Simulation summary

Task: estimate the r²SCAN+rVV10 result for Fr3Br2Cl (P-3m1).
Answer: magnitude of CQ(Cl) 0.464 MHz and frequency of the uppermost Cl NQR line 0.232 MHz